First-principles data

With DFT-LDA, we obtain for cubic MgZrCu4 (F-43m) a bulk modulus of 145 GPa.
Calculations on trigonal CsPt3In4Ga2 (P3m1) with r2SCAN+rVV10 yield a shear modulus of 11 GPa and a Young's modulus of 31 GPa.
With r2SCAN meta-GGA, we obtain for cubic Ti2TcFe (Fm-3m) a theoretical band gap of 0.00 eV.
With r2SCAN+U, we obtain for triclinic AgWO4 (P-1) (element: O) an energy of a vacancy of O in a face of 0.75 eV.
Calculations on a (0001) slab of hexagonal Hf5Ge3 (P63/mcm) with r2SCAN meta-GGA yield a work function of 3.45 eV.
Calculations on trigonal Rb2GdScO4 (P-31m) with r2SCAN+U, at the ground state's structure yield an estimated depth of Ce³⁺'s 5d level below the conduction band of 0.41 eV.
Calculations on a (0001) slab of trigonal KCuMgSnS4 (P31) with r2SCAN meta-GGA (remark: may be polar) yield a surface energy of 0.42 J/m2.
With DFT (PBEsol), we obtain for tetragonal MgNiGa (P4/nmm) a formation energy of -0.29 eV/atom.
Calculations on hexagonal Ho2Zn6Si3 (P-62m) with r2SCAN meta-GGA yield a volume of 17.0 Å³/atom.
Calculations on orthorhombic Hf4Ge2Si4SbTe (Amm2) with r2SCAN+rVV10 yield a formation energy of -0.60 eV/atom.
With r2SCAN meta-GGA, we obtain for orthorhombic CaMoB4 (Pbam) a shear modulus of 154 GPa and a Young's modulus of 362 GPa.
With r2SCAN+rVV10, we obtain for Cd3BeTe4 (Pmn21) a formation energy of -0.49 eV/atom.